DFT results

When Sr<sub>2</sub>Ca<sub>4</sub>TeSe<sub>5</sub> (C2, no. 5) is calculated with HSE06 hybrid DFT, the lattice constant a is 7.514 Å, the lattice constant b is 13.00 Å, the lattice constant c is 7.508 Å, the density is 4.123 g/cm³, the mean distance to the nearest neighbour is 3.010 Å and the β of the conventional cell is 109.6 °.
When V8Rh (I4/mmm) (-1.2% uniaxial strain along [001]) is calculated with r2SCAN meta-GGA, the lattice constant a is 8.957 Å, the lattice constant c is 2.952 Å, the density is 7.157 g/cm³, the mean distance to the nearest neighbour is 2.553 Å, the shortest distance from Rh to its first shell of neighbours is 2.602 Å and the longest distance from Rh to its first shell of neighbours is 2.602 Å.
We ran r2SCAN meta-GGA on the calcium tin oxide Ca<sub>2</sub>Sn<sub>3</sub>O<sub>8</sub> (C2/m, no. 12) and found that its lattice constant a is 11.36 Å, its lattice constant b is 6.349 Å, its lattice constant c is 5.335 Å, its density is 5.202 g/cm³, its mean distance to the nearest neighbour is 2.098 Å and its β of the conventional cell is 110.6 °.
When InGaSe<sub>2</sub>I<sub>2</sub> (Cm, no. 8) is calculated with r2SCAN+D3(BJ), the lattice constant a is 15.34 Å, the lattice constant b is 4.029 Å, the lattice constant c is 7.319 Å, the density is 4.924 g/cm³, the mean distance to the nearest neighbour is 2.544 Å and the β of the conventional cell is 117.2 °.
When the lead scandium ruthenium oxide PbSc<sub>2</sub>RuO<sub>6</sub> (R3, no. 146) (+2% (0001) biaxial strain) is calculated with r2SCAN meta-GGA, the lattice constant a is 5.589 Å, the lattice constant c is 14.32 Å, the density is 6.357 g/cm³, the mean distance to the nearest neighbour is 2.074 Å, the shortest distance from Pb to its first shell of neighbours is 2.387 Å and the longest distance from Pb to its first shell of neighbours is 2.387 Å.
When KLiS (P63/mmc) is calculated with HSE06 hybrid DFT, the lattice constant a is 4.182 Å, the lattice constant c is 9.031 Å, the density is 1.896 g/cm³ and the mean distance to the nearest neighbour is 2.712 Å.
We ran HSE06 hybrid DFT on the potassium calcium bromide KCaBr<sub>3</sub> (Cmcm, no. 63) and found that its lattice constant a is 4.288 Å, its lattice constant b is 14.34 Å, its lattice constant c is 10.79 Å, its density is 3.192 g/cm³, its mean distance to the nearest neighbour is 2.983 Å and its mean distance from Br to its 2 nearest neighbours is 2.915 Å.
When the W-Ir-Zn compound W<sub>2</sub>Ir<sub>3</sub>Zn (P4/mmm, no. 123) is calculated with r2SCAN meta-GGA, the lattice constant a is 2.802 Å, the lattice constant c is 11.08 Å, the density is 19.28 g/cm³ and the mean distance to the nearest neighbour is 2.691 Å.